- RuCaSr$_2$O$_6$ [I4/m, No. 87], biaxially strained by -1.6% in the (001) plane: HSE12s volume 13.0 Å³/atom
- Ti6Co5Ir [Immm], -1% uniaxial strain along [010]: HSE volume 13.9 Å³/atom
- Li$_2$RbBrCl$_2$ [Immm, No. 71]: N12-SX computed band gap 6.13 eV
- C$_{26}$H$_8$Br$_2$F$_{14}$N$_2$O$_4$ [P-1, No. 2]: HSE06+D3 (remark: doubtful) hole mass (harmonic mean over directions) 4.907 m_e